DFT results

a Ga dangling bond (backed by three N) near the interface of Al2O3 on Al0.25Ga0.75N(0001), 0.9 Å into the Al0.25Ga0.75N from interface 1, the Ga face, (0001), of Al0.25Ga0.75N against Al2O3, total charge 0, reaction: Ga• + NH3 → Ga-NH2 + H / r²SCAN (remark: one path at one site in one model; the released atom ends up bonded, not free; not checked against measurements) / transition-state energy relative to the isolated neutral dangling bond and gas-phase NH3: 2.03 eV / EFS relative to neutral DB + NH3(g): 1.64 eV
a Si dangling bond (backed by three O) near the interface of SiO2 on Si(001) (model 3), 3.6 Å into the amorphous SiO2 from interface 2, total charge 0, reaction: Si• + NH3 → Si-NH2 + H / LC-ωPBE (remark: one path at one site in one model; the bonds that change differ from those named; not checked against measurements) / transition-state energy relative to the isolated neutral dangling bond and gas-phase NH3: 0.46 eV